DFT results

r2SCAN+rVV10 run on I41md NbAs(103) on P63mc CdBr2(0001) [4H polytype] (remark: this method failed a lab check: work of separation) finished: ideal work of separation = 0.25 J/m^2
r2SCAN+rVV10 run on AlInP2(100) [zincblende (110)] covered by AgAlSe2(110), coincidence cell 2 finished: work of separation W_sep = 0.64 J/m^2, distance between the closest film and substrate atoms = 2.30 angstrom, interface dipole energy = 0.09 eV